Simulation summary

PBE predicts that rhombohedral CeB2C [R-3m, no. 166] has a ΔE_f of -0.53 eV atom⁻¹.
r2SCAN+U predicts that KCoVSiO6 [C2] has a ΔE_f of -2.38 eV atom⁻¹.
r2SCAN+rVV10 predicts that orthorhombic FeLi2Cl4 [Cmmm, no. 65] has a ΔE_f of -1.71 eV atom⁻¹.
r2SCAN predicts that AlPO4 [P63] has a ΔE_f of -2.85 eV atom⁻¹. In the lab, AlPO4 (α, berlinite) shows a formation enthalpy of -1733.8 kJ/mol (298.15 K).
HSEsol predicts that triclinic NbLiCs2S4 [P-1, no. 2] has a ΔE_f of -1.38 eV atom⁻¹.
r2SCAN gives rhombohedral AlFeLa2O6 [R-3, no. 148] a ΔE_f of -3.18 eV atom⁻¹.
r2SCAN predicts that tetragonal Cd2PdRhH [P4/mmm, no. 123] has a ΔE_f of -0.22 eV atom⁻¹.
r2SCAN+rVV10 gives monoclinic Cu2O3 [P2_1/m, no. 11] a ΔE_f of -0.59 eV atom⁻¹.